Simulation summary

Crystal; Symmetry; System; Method; Remark; Mean electron mass [electron masses]
HfAl₂PbO₆; P4/mmm, No. 123; pressure: 4 GPa; RPBE; -; 0.51
OsPAs; Pmn2₁, No. 31; -; PBEsol; -; 0.73
BaSrMgTeO6; F-43m; -; PBE+D3(BJ); -; 0.32
Os₂Si₃ (osmium sesquisilicide); Pbcn, No. 60; -; r²SCAN; -; 0.36
TiHfPbSrO₆; Pmmm, No. 47; biaxial ε_∥ = +3%, (001) plane; LDA; -; 0.68
ScInN₂; P3m1, No. 156; -; PBEsol; -; 0.19
BAlN₂; C2, No. 5; -; PBEsol; -; 0.89
AlGa₂InO₆; R3, No. 146; -; PBEsol+D3(BJ); -; 0.24
Cu₇InO₄; C2/m, No. 12; -; r²SCAN; -; 0.20
Y₂Mg₃P₄; P-43m, No. 215; in the unit cell of Mg₃Y₂As₄; mBJ; -; 0.55
Sc₂Ge₂Te₅; P-3m1, No. 164; biaxial ε_∥ = -3%, (0001) plane; LDA; -; 0.66
CdMgTe₂; P3m1, No. 156; biaxial ε_∥ = +1.5%, (0001) plane; PBEsol; -; 0.11
GeSi₄C₅; R3m, No. 160; +3% equibiaxial strain in (0001), other strain components zero; GFN1-xTB (tight binding); -; 0.50
SnGeSiSe₆; P2, No. 3; biaxial ε_∥ = +1.6%, (100) plane; PBEsol; doubtful: the gap is so narrow that the bands may be inverted; 0.08
LuTaO4; P-4m2; -; PBE; doubtful; 0.70
InAlN₂; Cm, No. 8; +1.5% equibiaxial strain in (001), other strain components zero; r²SCAN; -; 0.18